DFT results

intermetallic TaRhCo4 (F-43m, cubic)
functional: PBEsol
density of states within about 0.4 eV of the Fermi energy: 1.348 states/eV per atom
degree of spin polarisation around EF: -51.86 %
maximum atom-resolved spin moment: 1.350 μ_B

VNbO4 (vanadium niobium oxide) (C2/c, monoclinic), (110) surface plane, film thickness 8.8 Å
functional: PBEsol
surface formation energy: 1.24 J m-2

NbCo3C4 (niobium cobalt carbide) (Pm-3m, cubic)
functional: r²SCAN
crystal density: 7.363 g/cc
⟨dNN⟩: 2.077 Å
a: 4.154 Å
average bond length from Nb to its 6 closest atoms: 2.077 Å
average bond length from Co to its 6 closest atoms: 2.077 Å

TlCuS (P4/nmm)
functional: rVV10
cell volume per atom: 21.6 Å³ per atom

PdGeS3, Au dopant on a Pd site (Au(Pd)) in a sheet, 1 out of 4
functional: PBEsol
a: 3.472 Å
cell parameter along the b axis: 5.974 Å
avg. dopant–NN distance (4 neighbors): 2.468 Å

Mg2Sc2MnS6 (magnesium scandium manganese sulfide), (110) slab, around 10 Å in thickness, indices relative to the ordered structure's axes, outermost S exchanged for Se
functional: HSE06
ionization potential (IP): 5.98 eV

Y2FeCo3Si4 (yttrium iron cobalt silicide) (P-4m2, tetragonal), neutral Si vacancy defect (v(Si)) (next to 2 Co, 2 Fe and 1 Si), 40 atoms per supercell, pure elements as reference
functional: SevenNet-l3i5 (machine-learned potential)
defect formation energy: 3.32 eV

intermetallic Zn2CdInGa2 (P4mm, tetragonal)
functional: PBEsol
density of states within about 0.4 eV of the Fermi energy: 0.372 states/eV per atom